When a (111)-oriented Ag2 B1 Pd6 surface [Fm3̄m] (film 9.3 angstroms in thickness) is calculated with r²SCAN, the mean distance to the nearest neighbour is 2.237 Å, the distance between the film's outermost nuclei is 7.035 Å and the shortest distance between two atoms is 2.057 Å.
We ran PET-MAD-S 1.6 (machine-learned potential) on Si2 Ti2 W1 [P4/mbm] and found that its volume is 14.6 Å³/atom.
We ran r²SCAN+D3(BJ) on PdNb2Se5S [Cm] and found that its mean distance from S to its 3 nearest neighbours is 2.531 Å and its mean distance from Se to its 3 nearest neighbours is 2.580 Å.
When Fe6Ga2N [P4/mmm] is calculated with r²SCAN, the density of states within about 0.4 eV of the Fermi level is 0.569 states/eV per atom, the spin polarisation near the Fermi level is -48.68 % and the largest spin moment on one atom is 2.755 μB.
We ran HSE06 on Vac_Bi (q = 0) (6-fold site) in Bi2 Rh3 S2 [R3̄m] (28-atom supercell) and found that its density of states within about 0.4 eV of the Fermi level is 0.489 states/eV per atom.
We ran BEEF-vdW on calcium nitride hydride [R3̄m] and found that its computed smallest direct gap is 2.247 eV.
When Vac_Te (q = 0) in Hf1 Se2 Te2 Ti1 [P3̄m1] (54-atom supercell) is calculated with r²SCAN+D3(BJ), the mean outward shift of the defect site's first shell of neighbours is 0.212 Å and the largest shift of a host atom is 0.213 Å.
We ran HSE06 on Al1 Ga1 Te5 [Cmc2₁] and found that its computed band gap is 1.31 eV.
When TaCr5 [Cmmm] is calculated with PBEsol+DMFT, the largest lasting moment of a d shell in the paramagnet is 0.165 μB, the largest instantaneous moment of a d shell is 1.964 μB and the mass enhancement of the quasiparticles is 1.231.
When Si_As in As1 Br1 S1 [P2₁/m] (1 out of 8) is calculated with HSE06+D3(BJ), the computed gap between filled and empty levels is 1.172 eV, the net spin moment of the cell is 1 μB and the largest spin moment on one atom is 0.281 μB.
When a (112̄0)-oriented Ir1 Rh1 Si2 Zn4 surface [P6̄m2] (film 10.1 angstroms in thickness) is calculated with GGA-PBEsol, the density of states within about 0.2 eV of the Fermi level is 0.325 states/eV per atom.
We ran vdW-DF3-opt1 on a neutral Sc-on-Mg antisite in MgScPd6 [P4/mmm] (32-atom cell) and found that its density of states within about 0.4 eV of the Fermi level is 0.792 states/eV per atom.